DFT results

Within PET-OMat-S (machine-learned potential), the (010) facet of LiAsSe2 (Cc, #9) (10.8 Å slab) is found to have a specific surface energy of 0.10 J/m2.
Within PBEsol, the (010) facet of Nb4CN (P2_1/m, #11) (7.8 Å slab) is found to have a specific surface energy of 3.11 J/m2.
Within PET-MAD-S 1.6 (machine-learned potential), the (010) facet of Zr3CN2 (Immm, #71) (6.9 Å slab) is found to have a specific surface energy of 1.66 J/m2.
The (11-20) facet of ZnMgO2 (P3m1, #156) (8.2 Å slab) was studied in PBE, where its specific surface energy equals 1.10 J/m2.
Within SevenNet-l3i5 (machine-learned potential), the (11-20) facet of Ga2PAs (P3m1, #156) (3.9 Å slab) is found to have a specific surface energy of 0.47 J/m2.
The (001) facet of Pb4Pt (Ccce, #68) (6.7 Å slab) was studied in PBEsol, where its specific surface energy equals 0.61 J/m2.
The (010) facet of SnSiO4 (Cmmm, #65) (6.4 Å slab) was studied in PBE (remark: doubtful: it includes the strain energy of another functional's geometry), where its specific surface energy equals 0.84 J/m2.
The (10-10) facet of YSc2N3 (P-3m1, #164) (8.5 Å slab) was studied in PBE (remark: doubtful: it includes the strain energy of another functional's geometry), where its specific surface energy equals 2.95 J/m2.
Experimentally, SiC (phase not stated) has a mean surface energy of 2.8 J/m² (ceramic). The (100) facet of SiC (C2/m, #12) (10.0 Å slab) was studied in PET-OMat-S (machine-learned potential), where its specific surface energy equals 1.34 J/m2.
Within PET-OMat-S+D3(BJ) (machine-learned potential), the (100) facet of Sc4YN5 (C2/m, #12) (4.7 Å slab) is found to have a specific surface energy of 3.47 J/m2.
The (001) facet of MnP-type NiSi (11.0 Å slab) was studied in PBE (remark: doubtful: it includes the strain energy of another functional's geometry), where its specific surface energy equals 1.87 J/m2.
The (001) facet of B20 MnSi (4.5 Å slab) was studied in PBE, where its specific surface energy equals 2.02 J/m2.
Within PBE, the (11-20) facet of hexagonal InN (7.1 Å slab) is found to have a specific surface energy of 1.25 J/m2.
Within PBEsol, the (10-10) facet of NiAs-type CuSn (P6_3/mmc, #194) (14.3 Å slab) is found to have a specific surface energy of 0.97 J/m2.
The (110) facet of Heusler AlMn2V (Fm-3m, #225) (8.1 Å slab) was studied in LDA (remark: doubtful: it includes the strain energy of another functional's geometry), where its specific surface energy equals 2.96 J/m2.
Within PBEsol, the (100) facet of Al3Hf2 (Fdd2, #43) (4.7 Å slab) is found to have a specific surface energy of 1.88 J/m2.
The (001) facet of Ti2FeS4 (C2/m, #12) (5.1 Å slab) was studied in SevenNet-0 (machine-learned potential), where its specific surface energy equals 1.33 J/m2.
Within PBE, the (100) facet of CuZrHf (I4mm, #107) (6.3 Å slab) (remark: doubtful: it includes the strain energy of another functional's geometry) is found to have a specific surface energy of 2.14 J/m2.
The (10-10) facet of CoRh (P6_3/mmc, #194) (6.8 Å slab) was studied in PBEsol, where its specific surface energy equals 2.32 J/m2.
Within PBE, the (11-20) surface of CdZn2Te3 (P3m1) (4.5 Å film) is found to have a specific surface energy of 0.16 J/m2.
Within optB88-vdW, the (11-20) facet of HgCdTe2 (P3m1, #156) (4.5 Å slab) (remark: doubtful: it includes the strain energy of another functional's geometry) is found to have a specific surface energy of 0.23 J/m2.
The (0001) surface of C40 TaSi2 (P6222) (6.6 Å film) was studied in LDA (remark: doubtful: it includes the strain energy of another functional's geometry), where its specific surface energy equals 2.81 J/m2.
The (110) surface of L10 NiCu (P4/mmm) (10.5 Å film) was studied in EAM (force field), where its specific surface energy equals 1.68 J/m2.
The (11-20) facet of AlCu2ScO4 (P-3m1, #164) (4.5 Å slab) was studied in SevenNet-0 (machine-learned potential), where its specific surface energy equals 1.04 J/m2.
Measurements on SiO2 (amorphous) find a mean surface energy of 0.259 J/m² (296 K, surface enthalpy, dried precipitated silica gel, heat of solution calorimetry). Within revPBE, the (100) facet of stishovite (SiO2) (18.9 Å slab) (remark: doubtful: it includes the strain energy of another functional's geometry) is found to have a specific surface energy of 0.84 J/m2.
Within PBE, the (100) facet of In3AsSb2 (I-4m2, #119) (6.9 Å slab) is found to have a specific surface energy of 0.40 J/m2.
The (001) facet of ZnMg2 (C2/m, #12) (21.3 Å slab) was studied in PBEsol, where its specific surface energy equals 0.83 J/m2.
Within optB88-vdW, the (101) facet of InTe (I4/mcm, #140) (10.7 Å slab) (remark: doubtful: it includes the strain energy of another functional's geometry) is found to have a specific surface energy of 0.49 J/m2.
The (110) facet of rocksalt ThS (10.0 Å slab) was studied in LDA, where its specific surface energy equals 1.57 J/m2.
The (110) facet of δ′-Ti2N (I4_1/amd, #141) (4.4 Å slab) was studied in SevenNet-l3i5 (machine-learned potential), where its specific surface energy equals 2.03 J/m2.
The (010) facet of OsSe2 (Pnnm, #58) (11.9 Å slab) was studied in PW91 (remark: doubtful: it includes the strain energy of another functional's geometry), where its specific surface energy equals 1.15 J/m2.
Within MACE-MPA-0 (machine-learned potential), the (110) facet of full-Heusler Fe2MnSi (5.8 Å slab) is found to have a specific surface energy of 2.22 J/m2.